First-principles data

| Compound | Symmetry | Method | Atomic volume [A^3/atom] |
|---|---|---|---|
| Sr6Rh2Ag | P-31m | DFT (PBEsol) | 37 |